A 2D sheet of CrMn$_{2}$O$_{6}$ was studied in HSE06, where its total magnetic moment per atom equals 0.89 Bohr magnetons per atom.